DFT results

an interstitial O2 molecule in amorphous In-Zn oxide (In:Zn = 1:5), at a site beside a void where it rests at charge 0 as a triplet O2 molecule, with O bonded to In at 2.62 Å, and O bonded to Zn at 2.44 Å by r2SCAN meta-GGA (remark: a learned potential made the glass; not checked against measurements, and a related check on crystals missed; one site in one model; includes a lasting rearrangement of the glass) => transition level below conduction band (0/-2) 0.73 eV, transition level below conduction band (0/-1) 1.15 eV, transition level below conduction band (-1/-2) 0.30 eV
exchange reaction MoO2I2(g) + AlH3(g) → MoH(O)2I(g) + AlH2I(g) by ωB97X-D3(BJ) => Mo-H distance (new bond in the first product) 1.70 Å, Mo-H Mayer bond order (new bond in the first product) 0.93, Hirshfeld charge on the Mo in the first product 0.79 e, Al-I distance (new bond in the second product) 2.45 Å, Al-I Mayer bond order (new bond in the second product) 1.20, Hirshfeld charge on the Al in the second product 0.46 e
ZrO2 (polar orthorhombic Pca2₁) doped with Sr on 3.12% of the cation sublattice and charge-balanced by vacancies on 1.56% of O sites, biaxially strained (+2%) (111) film, single Zr31SrO63 SQS, coherent polarization reversal, O-crossing path through Pbcm (cation planes traversed) by r2SCAN+rVV10 => volume per cation site (at the transition state) 34.36 Å³, calculated band gap (at the transition state) 3.82 eV
Ta in place of one W atom in the top plane of the W(100) surface by RPBE on rescaled rev-vdW-DF2 geometries (remark: the same calculation in rev-vdW-DF2 missed its lab check on pure metals; a whole plane shifted sideways, so it may depend on the slab's size) => substitution energy (Ta taken from solid Ta, W returned to solid W) -0.66 eV, segregation energy (from the like site 4.6 Å deep, negative if this site is favored) -0.40 eV
perovskite SrTiO3:Zn (1 Zn_Sr per 4 f.u.), stress-free, space group Pm, pseudocubic axes a ≤ b ≤ c by DFT (PBEsol) (remark: not checked against measurements; the cell is polar, so this may be a frozen ferroelectric's response; omits the quantum motion that keeps real SrTiO3 non-polar; includes local shifts around the defects) => ionic polarization from formal charges 43.3 μC/cm²
aqueous cleavage of the Ti-N bond of Ti(OOH)(OH)2-NHTi(OH)3 (a cluster model of titanium nitride in peroxide) by H2O2 (keeping its O-O bond), with 3 extra explicit water molecules and 1 M etchant, route where the new group first attaches to the metal by LC-ωPBE-D3(BJ)/SMD//B3LYP-D4 (remark: this method missed its lab check; the metal has fewer neighbors than in many solids, so may react far more easily than its film; the metal may hold too few waters; ωB97M-V's barriers on metals are below measured ones; forms with a further bridge, which can be much lower, were left out) => Gibbs energy barrier at 25 °C (largest rise from the reactants or any minimum reached first) 60.1 kJ/mol, log10 of the Eyring rate per bond in s⁻¹ (25 °C, 1 mol/L of etchant) 2.3
bare, unpassivated amorphous InGaZnO4, surface Zn atom (bonded to 3 O, and to Br of the adsorbate; 1.5 Å below the adsorbate-free surface's top heavy atom; one of 2 alike) beside reacted HBr (split into Br (on Zn) and H (on O)), θ = 0.86 nm⁻² by HSE06 ΔSCF on r2SCAN+rVV10 geometries (remark: its lab check passed, but had no case like this; one small patch, and a learned potential made the glass; its calibration, in a metal, may not carry over; other products may be lower) => core-level Zn 2p3/2 binding energy (from the vacuum level of the adsorbate-free surface, calibrated to one measured line) 1027.60 eV
gaseous [AlMe2Cl]2, name: chlorodimethylaluminium dimer by ωB97M-V//ωB97X-D3(BJ) (remark: not checked against measurements; unsure, as CCSD(T) disagrees) => anion vertical detachment energy (the anion is rearranged) 3.00 eV
gaseous RhClBr2, name: dibromochlororhodium by ωB97M-V//ωB97X-D3(BJ) (remark: a ground state's spin is unsure) => electronic energy of the triplet relative to the singlet 0.09 eV, electronic energy of the quintet relative to the singlet 0.40 eV
the aqueous cleavage of the Si-O bond of Si(OH)2-O in the ring Si(OH)2O(SiH2O)2 (a cluster model of strained SiO2) by H3PO4, 3 further explicit waters, etchant at 1 mol/L, associative path by ωB97M-V/C-PCM//B3LYP-D4 (remark: this method missed its lab check) => Gibbs energy of the reactant complex relative to the separated reactants (25 °C) 16.0 kJ/mol, Gibbs energy of the first transition state relative to the separated reactants (Si-O forms, 25 °C) 68.8 kJ/mol, Gibbs energy of the first intermediate relative to the separated reactants (adduct, 25 °C) 49.2 kJ/mol, Gibbs energy of the second transition state relative to the separated reactants (H transfer, 25 °C) 57.3 kJ/mol, Gibbs energy of the second intermediate relative to the separated reactants (adduct, 25 °C) 46.6 kJ/mol, Gibbs energy of the third transition state relative to the separated reactants (Si-O breaks and 2 H transfers, 25 °C) 81.7 kJ/mol
O-substituted β-Si3N4(10-10) (initially bare, 2 N → 3 O per site, 1.5 sites/nm²), in-plane supercell area: 1.32 nm2 by rev-vdW-DF2//r2SCAN+rVV10 (remark: a rebuilt layer, which a real surface needn't reach) => shift of the vacuum level from the unmodified surface (against the potential deep in the slab) -0.35 eV
zinc-blende BP (space group F-43m), Y on B's site, neutral, Y relaxed off the site by r2SCAN meta-GGA => distance from Y to P (the 3 nearest P among the neighbors of Y and of its starting site) 2.42 Å, stretching force constant between Y and P (the 3 nearest P among the neighbors of Y and of its starting site) 15.1 eV/Å², distance from Y to B (the 3 nearest B among the neighbors of Y and of its starting site) 2.65 Å, stretching force constant between Y and B (the 3 nearest B among the neighbors of Y and of its starting site) 2.8 eV/Å², distance from Y to P (the 4th nearest P among the neighbors of Y and of its starting site) 2.76 Å, stretching force constant between Y and P (the 4th nearest P among the neighbors of Y and of its starting site) 5.7 eV/Å²
silanol-terminated SiO2(101) in the α-cristobalite structure, αOH = 4.9 OH/nm² (single silanols only), reaction O-Sn(NMe2)3* + H → O-Sn(NMe2)2* + HNMe2 (ligand's removal by a hydrogen atom; following O-H* + Sn(NMe2)4 → O-Sn(NMe2)3* + HNMe2; the grafted Sn is bonded to one O of the surface), 1.63 nm² simulation cell by transition-state theory on RPBE//r2SCAN+rVV10 (remark: not checked against measurements; a barrierless path may exist; a lower path may exist) => log10 of the rate of crossing the barrier in s⁻¹ (from the gas at 1 Torr, per free site, 100 °C) 3.0, log10 of the rate of crossing the barrier in s⁻¹ (from the gas at 1 Torr, per free site, 200 °C) 3.4, log10 of the rate of crossing the barrier in s⁻¹ (from the gas at 1 Torr, per free site, 300 °C) 3.6, log10 of the rate of crossing the barrier in s⁻¹ (from the gas at 1 Torr, per free site, 400 °C) 3.8
gas-phase DEA reaction SnH2F2 + e⁻ → SnHF2⁻ + H by B2GP-PLYP-D3(BJ)//ωB97X-D3(BJ) (remark: not checked against measurements) => thermochemical threshold energy at 0 K 0.00 eV
zinc-blende GaSb (space group F-43m), tungsten in an interstitial position (W_i) by HSE06 hybrid DFT (remark: an unsure finite-size correction; a lower state may be missing; this method missed its lab check on levels) => zero phonon line (hole capture at charge 0) 0.54 eV, relaxation energy (hole capture at charge 0) 0.35 eV, mean phonon energy (hole capture at charge 0) 9 meV, lower bound on the Huang Rhys factor (hole capture at charge 0) 38.8, classical barrier to nonradiative capture (hole capture at charge 0) 0.02 eV
the gas-phase silylation Al(CH3)2Cl + SiHCl3 → Al(SiCl3)(CH3)2 + HCl by ωB97X-D3(BJ) => Al-Cl distance (reacting bond in the first reactant) 2.11 Å, Al-Cl Mayer bond order (reacting bond in the first reactant) 1.14, Hirshfeld charge on the Al in the first reactant 0.58 e, H-Si distance (reacting bond in the second reactant) 1.47 Å, H-Si Mayer bond order (reacting bond in the second reactant) 0.94
electron-impact dissociative attachment of AuCl(PH3) gas forming Au(PH3) and Cl⁻ by B2GP-PLYP-D3(BJ)//ωB97X-D3(BJ) (remark: not checked against measurements) => thermochemical threshold energy at 0 K 0.94 eV
gaseous RuH2(CO)4 by PBE0-D3(BJ) => dipole moment 0.78 D, HOMO energy -8.29 eV, calculated HOMO-LUMO gap 7.05 eV, zero-point energy 128.2 kJ/mol, standard entropy at 298 K 413 J/(mol K), harmonic wavenumber of the strongest infrared band 2150 cm-1
amorphous In-Zn oxide (In:Zn = 1:2), In atom (bonded to 5 O at 2.04 to 2.26 Å), defect-free, quenched sample 1 by r2SCAN with semicore states (remark: such values missed their lab check, which had only other elements; a learned potential made the glass) => quadrupole coupling C_Q of ¹¹⁵In -263 MHz
gaseous SnClI3⁻, doublet, anion of: chlorotriiodotin by ωB97X-D3(BJ) => Hirshfeld charge on the Sn atom 0.24 e, Hirshfeld charge on the Cl atom -0.31 e, Hirshfeld charge on each I atom -0.31 e, Hirshfeld spin population on the Sn atom 0.24, Hirshfeld spin population on the Cl atom 0.04, Hirshfeld spin population on each I atom 0.24
CH2NH* on Si-terminated Mo5Si3(110) by rev-vdW-DF2 => shortest bond from adsorbate C to surface Si 1.95 Å, shortest bond from adsorbate N to surface Mo 2.13 Å, C-H bond length within the adsorbate 1.11 Å, C-N bond length within the adsorbate 1.47 Å, N-H bond length within the adsorbate 1.02 Å
tetragonal (P42/nmc) phase of Hf0.5Zr0.5O2 doped with Gd on 6.25% of cation sites, with 1.56% of the O sites vacant for charge compensation, Hf15Zr15Gd2O63 SQS supercell, one configuration, matched to the polar phase's (111) plane at +3% biaxial strain, own lowest-energy orientation by r2SCAN+rVV10 (remark: the tetragonal cell is distorted, and is tetragonal only on average) => mean Born effective charge of Gd 4.02 e, mean Born effective charge of Hf 5.20 e, mean Born effective charge of Zr 5.30 e, mean Born effective charge of O -2.63 e
reaction Al(C2H5)2(Cp)* → Al(C2H5)(Cp)* + C2H5* on Al/Sc-terminated Al3Sc(111) by harmonic transition-state theory on RPBE//rev-vdW-DF2 (remark: the reactant is unbound in this method, so this means little) => log10 of the forward rate constant in s⁻¹ (200 °C) 10.9, log10 of the forward rate constant in s⁻¹ (300 °C) 11.3, log10 of the forward rate constant in s⁻¹ (400 °C) 11.6
gas-phase reaction e + GeCl2(OH)2 → OH⁺ + GeCl2(OH) + 2e by PBE0-D3(BJ)//ωB97X-D3(BJ) (remark: not checked against measurements) => thermochemical threshold energy at 0 K 17.03 eV
bond cleavage in isolated FeH(CO)3⁻ giving FeH(CO)2⁻ + CO by ωB97M-V//ωB97X-D3(BJ) (remark: not checked against measurements; the double hybrid and the other functionals disagree; a ground state's spin is unsure; spin-contaminated) => dissociation energy at 0 K 1.35 eV
clean (100) surface of MgO, Al atom (bonded to 2 C and Cl, and to O of the surface) of intact adsorbed AlMe2Cl, θ = 0.71 nm⁻² by r2SCAN+rVV10 => bond length Al-C 1.97 Å, bond length Al-Cl 2.22 Å, bond length Al-O (to the surface) 1.83 Å, height above the adsorbate-free surface's top heavy atom 2.2 Å
CH3CH2C(O)CCHCCHCH* → CH3CH2C(O)CCHC* + C2H2* on Mo(110) by optB88-vdW//rev-vdW-DF2 (remark: the same calculation in rev-vdW-DF2 missed its lab check; the barrier may be too low, as DFT didn't follow the whole path) => activation barrier from the adsorbed reactant 0.63 eV
gas-phase reaction WF6 + H2O2 → W(OOH)F5 + HF by ωB97M-V//ωB97X-D3(BJ) (remark: this method missed its lab check on transition metals' reaction enthalpies) => reaction enthalpy at 298 K 22.3 kJ/mol, Gibbs energy of reaction at 100 °C and 1 bar 26.4 kJ/mol, Gibbs energy of reaction at 200 °C and 1 bar 27.4 kJ/mol, Gibbs energy of reaction at 300 °C and 1 bar 28.2 kJ/mol, Gibbs energy of reaction at 400 °C and 1 bar 28.9 kJ/mol
clean (0001) facet of Ru, reaction [C2H3O2]* + Ru(dmbd)(CO)3 → [C2H3O2]Ru(dmbd)(CO)2* + CO (Ru(dmbd)(CO)3 = tricarbonyl(2,3-dimethylbutadiene)ruthenium) at a full inhibitor layer of acetic acid (bound by AcOH → C2H3O2* + ½ H2; 7.6 per nm²), at a gas pressure of 10 Pa, in a 1.57 nm² simulation cell by transition-state theory on rev-vdW-DF2//r2SCAN+rVV10 (remark: not checked against measurements; an unconfirmed saddle; with estimated vibrations) => Arrhenius activation energy of the reaction from the adsorbed state (250 °C) 2.37 eV, log10 of the rate constant of the reaction from the adsorbed state in s⁻¹ (250 °C) -11.1, log10 of the reverse rate constant in s⁻¹ (250 °C) 10.9, log10 of the reaction probability per collision (250 °C) -27.2
ZrHfO4 (space group Pc), iron at the hafnium position (Fe_Hf), polar orthorhombic phase, Hf and Zr in alternate (001) planes, charge 0, spin 3, about C1 symmetry, nucleus: Zr with 7 O at 2.02 to 2.29 Å, 3.69 Å from the atom with the most spin by r2SCAN on HSE06 geometries (remark: not checked against measurements; a lower, rearranged state exists) => quadrupole coupling eQVzz/h of ⁹¹Zr 21.5 MHz
the gas-phase dissociative ionization e⁻ + MoI5 → MoI4⁺ + I + 2 e⁻ by r2SCAN-D4//ωB97X-D3(BJ) (remark: not checked against measurements) => thermochemical threshold energy at 0 K 8.49 eV
gas-phase reaction Ga(OtBu) → Ga + OtBu by PBE0-D3(BJ) (remark: not checked against measurements) => bond dissociation enthalpy at 298 K 387.7 kJ/mol, reaction entropy at 298 K and 1 bar 116 J/(mol K)